DFT results

a-InGaZnO4 cooled at a rate of 270 × 10¹² K/s, O atom (bonded to 2 In and 2 Zn; 2.85 Å from the defect) at an O vacancy (charge +2; the missing O was bonded to 1 In, 1 Ga and 2 Zn; nearest metals In at 2.2 Å, Ga at 2.4 Å, Zn at 2.4 Å, Zn at 2.5 Å and In at 3.6 Å) by LAK on r²SCAN geometries (remark: such values missed their lab check; a learned potential made the glass) → oxygen-17 quadrupolar coupling C_Q -1.96 MHz
a-In–Ga–Zn–O with cation ratio In:Ga:Zn = 3:1:2, O atom (bonded to 1 In and 2 Zn; 3.05 Å from the defect) at an O vacancy holding two H (charge 0; as two H on metals; the missing O was bonded to 1 In, 1 Ga and 2 Zn; nearest metals Zn at 1.9 Å, Ga at 1.9 Å, Zn at 2.2 Å, In at 2.8 Å and Ga at 3.4 Å) by DFT-r2SCAN (remark: such values missed their lab check; a learned potential made the glass) → oxygen-17 quadrupolar coupling C_Q 4.30 MHz, η (EFG) 0.86
a-In–Ga–Zn–O with cation ratio In:Ga:Zn = 1:3:6, O atom (bonded to 1 In, 1 Ga and 2 Zn; 2.77 Å from the defect) at interstitial H (charge +1; as a hydroxyl; nearest metals Zn at 2.5 Å, In at 2.5 Å, Zn at 2.8 Å, In at 2.8 Å and Zn at 2.8 Å) by HSE06 on r²SCAN geometries (remark: such values missed their lab check; a learned potential made the glass) → oxygen-17 quadrupolar coupling C_Q 3.11 MHz
a-GaZnO (Ga:Zn = 5:1), O atom (bonded to 3 Ga and 1 Zn; 2.75 Å from the defect) at an O vacancy (charge +2; the missing O was bonded to 2 Ga and 2 Zn; nearest metals Ga at 2.2 Å, Ga at 2.4 Å, Zn at 2.5 Å, Zn at 2.7 Å and Ga at 3.0 Å) by LAK on r²SCAN geometries (remark: such values missed their lab check; a learned potential made the glass; includes a lasting rearrangement of the glass; the sign means little, as η is near 1) → oxygen-17 quadrupolar coupling C_Q 1.23 MHz